Computed values

Compound, Symmetry, Case, Theory, Remark, Result
"thermal ALD of NiSi2 on Si-terminated NiSi2(111) from Ni(dmap)2, then SiH3CH3", -, "doses: 10 Pa for 2 s then 100 Pa for 10 s, with 5 s purges, dmap: 1-dimethylamino-2-propoxide", a mean-field microkinetic model on r²SCAN+rVV10//rev-vdW-DF2 (worse than guessing on published processes), "this model missed its lab check; growth from the precursor alone may be false; the model has no sink for the precursor's carbon, so any that stays limits growth; saturation is unsure, as dense layers rebuild the surface; no growth of NiSi2, with solid SiO2 favoured; that may be false, as this functional puts deposition too far uphill; not yet steady", net Ni deposition per ALD cycle at 200 °C 0.00 atoms/nm²; net Si deposition per ALD cycle at 200 °C 0.013 atoms/nm²; net Ni deposition per ALD cycle at 300 °C 0.023 atoms/nm²; net Si deposition per ALD cycle at 300 °C 0.047 atoms/nm²
nitrided 4H-SiC/SiO2 stack with (0001) and (000-1) interfaces, -, C atom (bonded to 1 H at 1.09 Å and 3 Si at 1.87 to 1.92 Å; 0.9 Å into the 4H-SiC from the interface at the C face (000-1) of 4H-SiC) in a stack, PBEsol ΔSCF on HSE06 geometries, atoms' shifts narrowly missed their lab check; one small model of the interface, C 1s core-level shift with respect to the mean binding energy in the 4H-SiC interior 0.49 eV; initial-state contribution to the C 1s core-level shift relative to the mean line inside the 4H-SiC 0.14 eV; C 1s binding-energy shift due to final-state effects (reference: average line inside the 4H-SiC) 0.35 eV
GaAs, "F-43m, cubic", "periodically ordered alloy containing 1 Al_Ga per 8 Ga lattice sites, neutral Ga7AlAs8 supercell, space group F-43m, uniaxial tension along [111], all other stress components relaxed", DFT (PBEsol), -, true axial stress σ_t under 1% tensile strain 1.28 GPa; true axial stress σ_t under 2.5% tensile strain 3.14 GPa; true axial stress σ_t under 5% tensile strain 6.02 GPa; true axial stress σ_t under 7.5% tensile strain 8.53 GPa; true axial stress σ_t under 10% tensile strain 10.6 GPa; true axial stress σ_t under 12.5% tensile strain 12.1 GPa
gas-phase ion-pair formation e⁻ + HfBr(NMe2) → HfBr⁺ + NMe2⁻ + e⁻, -, -, B2GP-PLYP-D3(BJ)//ωB97X-D3(BJ), not checked against measurements; the spin-orbit correction may lower a closed shell slightly too much, thermochemical threshold E_th(0 K) 10.69 eV
corundum (Al2O3), -, "Cu(i) defect, +1 charge state, 1 × 10²⁰ defects per cm³, excluding phonon scattering by free carriers", HSE06 (partly with r²SCAN force constants) + T-matrix and Boltzmann transport, the same calculation in r2SCAN missed its lab check on dopants that give free carriers; the defect's scattering is probably a little low, mean phonon relaxation rate due to defect scattering at 2 THz 8.3 ns⁻¹; mean phonon relaxation rate due to defect scattering at 3 THz 8.5 ns⁻¹; mean phonon relaxation rate due to defect scattering at 4 THz 52 ns⁻¹; mean phonon relaxation rate due to defect scattering at 6 THz 97 ns⁻¹; mean phonon relaxation rate due to defect scattering at 8 THz 130 ns⁻¹; mean phonon relaxation rate due to defect scattering at 12 THz 150 ns⁻¹
Hf0.75Zr0.25O2:Al (12.5 cat%) in the monoclinic P21/c phase with compensating V_O on 3.12% of sites, -, "0 GPa, Hf21Zr7Al4O62 quasirandom supercell, single configuration", r²SCAN+rVV10, not checked against measurements, "pseudocubic lattice parameter, shortest axis 5.087 angstrom; intermediate pseudo-cubic cell parameter 5.092 angstrom; length of the longest pseudocubic cell edge 5.307 angstrom"
4H-SiC, -, "Ir(C) defect, 4H phase, carbon k position, q = +1, 1×10²⁶ defects/m³, 300 K, relaxation-time approx., no scattering by free electrons or holes", HSE06 (partly with r²SCAN force constants) + T-matrix and Boltzmann transport, "the same calculation in r2SCAN missed its lab check on dopants that give free carriers; the defect's scattering is probably a little low; from a small supercell, whose images affect the defect strongly", upper cutoff frequency for 50% of the cumulative phonon thermal conductivity 5.8 THz; phonon mean free path Λ corresponding to a normalized cumulative thermal conductivity of 50% 150 nm
"amorphous Si3N4 with NH2 and NH surface densities of 4.3 and 4.3 nm⁻², respectively", -, "C atom (in C6H10; bonded to 3 H and C; one of 2 alike) of reacted 3-hexyne (inserted into a surface Si-N bond), coverage 0.86 × 10¹⁴ cm⁻²", r²SCAN ΔSCF on r²SCAN+rVV10 geometries, "not checked against measurements; one small patch, and a learned potential made the glass; the surface is metastable, as it has a lower form; other products may be lower", core-level C 1s binding-energy shift (relative to C bonded to 3 H and C in gaseous hexyne) -1.65 eV; initial-state part of the C 1s shift (relative to C bonded to 3 H and C in gaseous hexyne) -0.42 eV; final-state (screening) part of the C 1s shift (relative to C bonded to 3 H and C in gaseous hexyne) -1.23 eV
the reaction Mo(CO)3* → Mo(CO)2* + CO* on Mo/N-terminated β-Mo2N(001), -, -, RPBE//rev-vdW-DF2, this method puts whole depositions too far uphill; the surface itself rearranges, ΔE_rxn (species adsorbed separately) -0.78 eV
"In-Ga-Zn oxide (amorphous, 1:2:1 metal atomic ratio)", -, "O atom (bonded to 3 In and 1 Ga; 3.67 Å from the defect) at interstitial H (charge +1; as a hydroxyl; nearest metals In at 2.7 Å, Ga at 2.9 Å, In at 2.9 Å, Ga at 3.2 Å and Ga at 3.3 Å)", LAK on r²SCAN geometries, "such values missed their lab check; a learned potential made the glass; includes a lasting rearrangement of the glass; the sign means little, as η is near 1", ¹⁷O QCC (C_Q) 3.96 MHz
bare Ru(0001), -, "(cyclopentadienyl)tris(dimethylamido)hafnium adsorbed on a full inhibitor layer of 1,2,4-triazole (bound by triazole → C2H3N3*; 3.8 per nm²), less one molecule per cell,, 1.57 nm² cell", transition-state theory on r²SCAN+rVV10, not checked against measurements; with estimated vibrations, Arrhenius desorption activation energy of the intact molecule at 250 °C 1.23 eV; base-10 logarithm of the Arrhenius A factor for non-dissociative desorption in s⁻¹ at 250 °C 19.1; log10 of the rate constant for non-dissociative desorption in s⁻¹ at 150 °C 4.5; log10 of the rate constant for non-dissociative desorption in s⁻¹ at 250 °C 7.3; log10 of the rate constant for non-dissociative desorption in s⁻¹ at 350 °C 9.2
clean W(110), -, "reaction Ru(tmm)(CO)3 → Ru(tmm)(CO)2* + CO* (Ru(tmm)(CO)3 = tricarbonyl(trimethylenemethane)ruthenium) at a full inhibitor layer of butylphosphonic acid (bound by BuPO3H2 → PC4H10O3* + ½ H2; 5.4 per nm²), at a gas pressure of 10 Pa, in a 1.48 nm² simulation cell", transition-state theory on optB88-vdW//r²SCAN+rVV10, "not checked against measurements; from a constrained structure, not a true saddle; the inhibitors move aside, over an unknown barrier; with estimated vibrations", log10 of the forward rate constant from the adsorbed state (s⁻¹) at 250 °C -72.1
gaseous TaCl2(OH), -, name: dichloro(hydroxo)tantalum, binary-encounter-Bethe (BEB) theory on Hartree-Fock orbitals with an ωB97M-V threshold, not checked against measurements; Hartree-Fock's electronic state may differ from DFT's; a ground state's spin is unsure; spin-contaminated, total electron ionization cross section at 8 eV 0.165 Å²; total electron ionization cross section at 10 eV 0.705 Å²; total electron ionization cross section at 12 eV 1.18 Å²; total electron ionization cross section at 15 eV 2.47 Å²; total electron ionization cross section at 20 eV 5.47 Å²; total electron ionization cross section at 30 eV 9.27 Å²
gas-phase reaction SiH3Cl + HF → SiH2FCl + H2, -, -, PBE0-D3(BJ), not checked against measurements; the barrier from the reactants' complex may be much higher, "single-step enthalpy of the transition state relative to separated reactants at 298 K 106.6 kJ mol⁻¹; activation entropy ΔS‡ at 298 K and 1 bar, elementary step, referenced to the isolated reactants -130 J/(mol K)"
gaseous RhMe2⁺, -, "triplet, cation of: dimethylrhodium", ωB97X-D3(BJ), a ground state's spin is unsure, Rh–C distance (center to ligand) 1.983 angstrom; bond angle ∠(C–Rh–C) 105 °
"iPrOH adsorbed on Si(100)-(2×1), with one NH2 and one H on each dimer, and every NH2 on the same side of the row", -, "not dissociated, surface concentration 0.85E14 cm-2", r²SCAN+rVV10, -, Bader net charge on the adsorbed molecule or its fragments -0.04 e; vacuum level shift upon adsorption 0.18 eV
"In-Ga-Zn oxide (amorphous, 4:2:3 metal atomic ratio)", -, "H atom (neighbours Zn at 1.65 Å (which has 3 O), Ga at 1.85 Å (3 O); nearest O at 2.50 and 2.54 Å) at an O vacancy holding one H (charge -1; as H on metal; the missing O was bonded to 1 In, 1 Ga and 1 Zn; nearest metals Ga at 1.4 Å, In at 1.8 Å, Zn at 2.2 Å, In at 3.2 Å and Zn at 3.3 Å)", r2SCAN meta-GGA, "such values missed their lab check, which had only other elements; a learned potential made the glass; it may ionize in a larger cell; metals trap two of the electrons, and in HSE06 such forms are almost never as stable as charge +1", C_Q(²H) 0.053 MHz; quadrupole asymmetry parameter η 0.56
α-TeO2, -, Mo(Te) defect, DD-RSH-CAM, less sure for a partly filled d or f shell; the host's gap may be too wide, (2+/0) defect level above the top of the valence band 2.35 eV; (2+/0) defect level below the bottom of the conduction band 2.58 eV; (0/1-) defect level above the top of the valence band 2.71 eV; (0/1-) defect level below the bottom of the conduction band 2.22 eV; (1-/2-) defect level above the top of the valence band 3.47 eV; (1-/2-) defect level below the bottom of the conduction band 1.46 eV
asymmetric Σ3 [1-10] tilt boundary in NaCl-type TaC with (110) of one grain facing (114) of the other, -, -, r2SCAN meta-GGA, -, site-to-nucleus distance of the largest interstitial site 1.95 angstrom
a-SiO2 with an OH site density of 4.1 sites/nm², -, "reaction O-H* + HfI4 → O-HfI3* + HI at a full inhibitor layer of butylphosphonic acid (bound by BuPO3H2 + OH* → PC4H10O3* + H2O; 3.4 per nm²), less one molecule per cell,, A = 1.45 nm² per cell", rev-vdW-DF2//r²SCAN+rVV10, not checked against measurements; an unconfirmed saddle; one patch of a glass that a learned potential made; the slab has a lower form, "energy of the transition state with respect to the separated reactants -0.40 eV; surface reaction barrier starting from the adsorbed state 1.41 eV; ΔE_TS, inhibited minus uninhibited surface, each at its best site 0.18 eV"
"antipolar Pbca phase of Hf0.5Zr0.5O2 with 6.25% of the cations replaced by Gd, another 3.12% by Ge and 1.56% of the O atoms removed for charge compensation", -, "0 GPa, Zr15Hf14Gd2GeO63 quasirandom supercell, single configuration", r²SCAN+rVV10, -, ECN of Gd 6.8; mean Gd bond length 2.298 angstrom; ECN of Hf 6.6; mean Hf bond length 2.126 angstrom; ECN of Zr 6.7; mean Zr bond length 2.144 angstrom
vapor-phase reaction between the acetylacetonato complex Rh(acac) and NH3 yielding RhH(acac)(NH2), -, acac: acetylacetonate, transition-state theory with Eckart tunneling on r²SCAN-D4//ωB97X-D3(BJ), "the same calculation in ωB97M-V missed its lab check on rates; a ground state's spin is unsure; needs a change of spin, so may be far slower; may be far slower at low pressure", log10 of the HPL rate coefficient (cm³ molecule⁻¹ s⁻¹) on the singlet PES at 100 °C -9.3; log10 of the HPL rate coefficient (cm³ molecule⁻¹ s⁻¹) on the singlet PES at 200 °C -9.3; log10 of the HPL rate coefficient (cm³ molecule⁻¹ s⁻¹) on the singlet PES at 300 °C -9.7; log10 of the HPL rate coefficient (cm³ molecule⁻¹ s⁻¹) on the singlet PES at 400 °C -10.2
polar orthorhombic (space group No. 29) HfO2 co-substituted with La (6.25% of cation sites) and Gd (6.25% of cation sites) plus compensating O-site vacancies (3.12% of O sites), -, "0 GPa, Hf28La2Gd2O62 quasirandom supercell, single configuration", DFT-LDA, not checked against measurements, average high-frequency dielectric constant ε_∞ 5.06
the gas-phase reaction AlH3 → AlH2 + H, -, -, PBE0-D3(BJ), not checked against measurements, BDE_298 333.3 kJ mol⁻¹; entropy of reaction at 298 K and 1 bar 121 J/(mol K)
"Ta(HI)(NH)I2* → Ta(NH)I2* + HI* on TaN(10-11) (ε phase, N-term.)", -, -, r²SCAN+rVV10//rev-vdW-DF2, this method puts whole depositions too far uphill, ΔE_rxn (species adsorbed separately) -1.10 eV
gaseous MoCp(CO)2, -, name: dicarbonyl(cyclopentadienyl)molybdenum, ωB97X-D3(BJ), -, charge on the Mo atom from Hirshfeld population analysis (HPA) 0.38 e; q_Hirshfeld(Cp) -0.06 e; charge per CO ligand (Hirshfeld) -0.16 e; Hirshfeld ρ_s(Mo) 0.73; cyclopentadienyl ligand spin population from Hirshfeld analysis 0.09; Hirshfeld spin per CO 0.09
rutile TiO2 supercell (8 formula units) with 1 Zr substituting for Ti, -, "stress-free, space group C2/m, the ideal rutile cell's axes a ≤ b", PBEsol on r²SCAN+rVV10 geometries, not checked against measurements, mean Born dynamical charge of titanium in the a direction 5.99 e; bb component of the Born effective charge tensor averaged over Ti sites 5.99 e; mean cc component of the Born effective charge tensor of Ti 7.37 e; mean Born dynamical charge of zirconium in the a direction 6.01 e; bb component of the Born effective charge tensor averaged over Zr sites 6.01 e; mean cc component of the Born effective charge tensor of Zr 7.17 e
monoclinic HfO2, "P2_1/c, monoclinic", "N(i)–H(i), charge +2, C1 symmetry, local vibrational mode: the 3rd highest of 4, a bend or wag of H across its bond to N", r2SCAN meta-GGA, the structure may be metastable in r2SCAN, harmonic frequency 1339 cm-1; harmonic vibrational frequency with the defect's ¹⁴N replaced by ¹⁵N 1336 cm-1; ¹⁸O-labelled mode wavenumber in the harmonic approximation (label replacing one ¹⁶O at 1.44 Å from the N of the defect) 1336 cm-1
the gas-phase dissociative electron attachment e⁻ + SiH2(iBu) → SiH(iBu) + H⁻, -, -, ωB97M-V//ωB97X-D3(BJ), not checked against measurements, thermochemical threshold E_th(0 K) 1.98 eV
unfunctionalized TiN(100), -, "ordered monolayer of the phosphonic acid C18H39O3P (R-PO(OH)2 → RPO3* + H2, R = octadecyl), 4.48 molecules/nm², 2 per cell", rev-vdW-DF2, this kind of calculation missed its lab check; such changes were mostly too negative; includes a rearrangement of the surface, coating-induced work function change 0.60 eV
"ZrO2:Si (Pca2₁, Si on 6.25% of cation sites)", -, "-1% biaxial strain relative to the polar phase's (111) plane, lowest-energy orientation for this phase, one Zr30Si2O64 SQS cell", r2SCAN meta-GGA, not checked against measurements, theoretical VBM–CBM gap (counting any defect levels) 4.34 eV
orthorhombic Ni2Si, "Pnma, orthorhombic", "randomly located silicon vacancy defects (V_Si), 36% of Si sites, equivalent to 12.0 per 100 total lattice sites, no thermal vibrations, isotropic average", PBEsol + Kubo-Greenwood, not checked against measurements; the lattice partly rebuilt itself on relaxing; not fully relaxed, residual electrical resistivity 103 μΩ cm; specific residual resistivity of the defects ρ_0/c 8.6 μΩ cm per % of sites